Calculated properties

According to HSE06+D3, GaPSe$_4$ [P$\bar{4}$2c] (1 GPa) has a calculated minimum vertical band gap of 2.511 eV.
At the DFT (PBEsol) level, Ag2PtF6 [R-3] (+2.25% shear strain between [1-100] and [0001]) shows a wavenumber of the lowest-lying optical phonon at the Brillouin zone centre (negative if imaginary) of 32.32 cm⁻¹, an average electronic part of the relative permittivity of 3.363 and a polarization-averaged long-wavelength refractive index of 1.834.